Calculated properties

| Crystal | Symmetry | Functional | Result |
|---|---|---|---|
| KTlCaCl6 | #163 | r2SCAN+rVV10 | in-plane (ab) electron effective mass 1.7 m_e; effective mass of electrons along the crystallographic c axis 3.1 m_e |
| Ce3BeCrS7 | #173 | r²SCAN | in-plane (ab) electron effective mass 13 m_e; effective mass of electrons along the crystallographic c axis 2.3 m_e |
| HgGe2I4 | #166 | r2SCAN+rVV10 | in-plane (ab) electron effective mass 0.25 m_e; effective mass of electrons along the crystallographic c axis 1.1 m_e |
| BaSr2F7 | #12 | r²SCAN | electron m* (∥ b) 20 m_e; electron mass 2° off the a-axis 33 m_e |
| Zn2MnSbO6 | P21/m | r2SCAN+U | electron m* (∥ b) 0.79 m_e; electron effective mass m_e* along the a direction 3.2 m_e |
| CuGaOS | #14 | r²SCAN | electron effective mass m_e* along the a direction 0.18 m_e; electron m* (∥ b) 0.19 m_e; electron effective mass perpendicular to the ab plane 0.22 m_e |
| RbHgF4 | #15 | r²SCAN | electron m* (∥ b) 20 m_e |
| Cu2CoSiS4 | I-42m | r²SCAN | in-plane (ab) electron effective mass 3.3 m_e; effective mass of electrons along the crystallographic c axis 3.0 m_e |
| LaMgH5 | Cmcm | r²SCAN | effective mass of electrons along the crystallographic c axis 0.47 m_e; electron effective mass m_e* along the a direction 0.57 m_e; electron m* (∥ b) 0.64 m_e |
| RbBaCrF6 | Imma | r2SCAN+U | electron effective mass m_e* along the a direction 0.78 m_e; effective mass of electrons along the crystallographic c axis 11 m_e; electron m* (∥ b) 15 m_e |
| Sr2MnTiO6 | #123 | r2SCAN+U | in-plane (ab) electron effective mass 0.27 m_e |
| NaBaTbBr6 | P-31c | r2SCAN+rVV10 | in-plane (ab) electron effective mass 2.5 m_e; effective mass of electrons along the crystallographic c axis 3.7 m_e |
| Cs8HBr4Cl3 | #166 | r2SCAN+rVV10 | in-plane (ab) electron effective mass 0.58 m_e; effective mass of electrons along the crystallographic c axis 0.57 m_e |
| AgFeF5 | #15 | r2SCAN+U | electron m* (∥ b) 2.2 m_e; electron mass 6° off the a-axis 4.2 m_e; electron m* at 6° relative to the a–b plane normal 43 m_e |
| SiSb | C2/m | r2SCAN+rVV10 | electron m* (∥ b) 0.15 m_e; m_e* at 17° from [10−1] 0.30 m_e; m_e* at 11° from [101] 3.1 m_e |
| Y4PdO7 | #2 | r²SCAN | electron effective mass m_e* at 2° from c 0.66 m_e; m_e* at 23° from [1−10] 1.9 m_e; effective electron mass at 23° to the b* axis 13 m_e |